Within ωB97M-V/C-PCM//B3LYP-D4, aqueous Si-N acid hydrolysis of Si(NHSiH3)2F-NHSiH3 (SiN cluster model) with H3O⁺ (3 extra explicit H2O, [etchant] = 1 M, associative pathway) (remark: this method missed its lab check) is found to have a Gibbs free energy of the reactant complex relative to the separated reactants at 25 °C of 40.6 kJ/mol, a G(TS1) − G(separated reactants) for Si–O formation at 25 °C of 43.8 kJ/mol, a free-energy difference at 25 °C (first intermediate, an adduct, minus separated reactants) of 23.9 kJ/mol, a Gibbs energy ΔG of transition state 2 (transfer of hydrogen) relative to the infinitely separated reactants at 25 °C of 46.6 kJ/mol, a Gibbs free energy of the second intermediate (adduct) relative to the separated reactants at 25 °C of 32.7 kJ/mol and a relative Gibbs energy of the third transition state (hydrogen transfer, 25 °C, separated reactants = 0) of 41.8 kJ/mol.

The reaction Ru(tmm)(CO)3 → Ru(tmm)(CO)2* + CO (Ru(tmm)(CO)3 = tricarbonyl(trimethylenemethane)ruthenium) at a full inhibitor layer of trimethoxy(propyl)silane (bound by Si(nPr)(OMe)3 + H* → SiC5H13O2* + CH4O; 1.8 per nm²), less one molecule per cell, on O-covered TiN(111) (1 ML O in the sites the next N layer would occupy), 1/3 of the O carrying H (1.62 nm² surface unit cell, gas-phase pressure of 10 Pa) was studied in transition-state theory on r2SCAN+rVV10 (remark: not checked against measurements; a spectator ligand has slipped on or left its metal; from a constrained structure, not a true saddle; other bonds change too; the top may be a constrained point on the way into the layer; with estimated vibrations), where its log10 of the frequency factor for reaction of the adsorbed molecule in s⁻¹ at 250 °C equals 13.3 and its log10 of the rate constant from the adsorbed state in s⁻¹ at 250 °C equals -7.3.